With r2SCAN, we obtain for La2Pt6SiB (I4mm) a spectral reflectance R(λ) at 450 nm of 51 %, a spectral reflectance R(λ) at 550 nm of 50 %, a spectral reflectance R(λ) at 633 nm of 63 % and a spectral reflectance R(λ) at 650 nm of 64 %. Calculations on InPt3Sr2Zn4 (P-4m2, #115) with r2SCAN yield a spectral reflectance R(λ) at 450 nm of 53 %, a spectral reflectance R(λ) at 550 nm of 63 %, a spectral reflectance R(λ) at 633 nm of 64 % and a spectral reflectance R(λ) at 650 nm of 63 %. With r2SCAN, we obtain for Cr3Ge (Pm-3n) a spectral reflectance R(λ) at 450 nm of 55 %, a spectral reflectance R(λ) at 550 nm of 53 %, a spectral reflectance R(λ) at 633 nm of 56 % and a spectral reflectance R(λ) at 650 nm of 57 %. With r2SCAN, we obtain for FeHfMgSc (P4mm, #99) a spectral reflectance R(λ) at 450 nm of 51 %, a spectral reflectance R(λ) at 550 nm of 55 %, a spectral reflectance R(λ) at 633 nm of 54 % and a spectral reflectance R(λ) at 650 nm of 55 %. With r2SCAN, we obtain for CaGe2LaRh (C2/m, #12) a spectral reflectance R(λ) at 450 nm of 45 %, a spectral reflectance R(λ) at 550 nm of 44 %, a spectral reflectance R(λ) at 633 nm of 45 % and a spectral reflectance R(λ) at 650 nm of 45 %. With r2SCAN, we obtain for ScAg2Bi (P4/mmm) a spectral reflectance R(λ) at 450 nm of 52 %, a spectral reflectance R(λ) at 550 nm of 52 %, a spectral reflectance R(λ) at 633 nm of 55 % and a spectral reflectance R(λ) at 650 nm of 55 %. Calculations on Ga2Hf2Y (P4/mbm, #127) with r2SCAN yield a spectral reflectance R(λ) at 450 nm of 40 %, a spectral reflectance R(λ) at 550 nm of 42 %, a spectral reflectance R(λ) at 633 nm of 46 % and a spectral reflectance R(λ) at 650 nm of 47 %. With r2SCAN, we obtain for Sn4Sr5 (C2/m, #12) a spectral reflectance R(λ) at 450 nm of 49 %, a spectral reflectance R(λ) at 550 nm of 47 %, a spectral reflectance R(λ) at 633 nm of 46 % and a spectral reflectance R(λ) at 650 nm of 46 %.